Task: estimate the r2SCAN result for a (001) surface slab of Hf2IrPd (about 9 Å thick (on the ordered crystal's own axes), with Ni for the outermost Ir).
Answer: vacuum work function 3.92 eV

Q: What does HSE06 give for Sb substituting for S (site 5 of 5) in Cd4Zn2S5Te [P1] (1 in 10) (remark: doubtful)?
A: The calculated largest spacing between adjacent energy levels near the Fermi level is 0.485 eV, the total spin magnetic moment of the cell is 1 μ_B and the largest local spin magnetic moment μ_spin is 0.338 μ_B.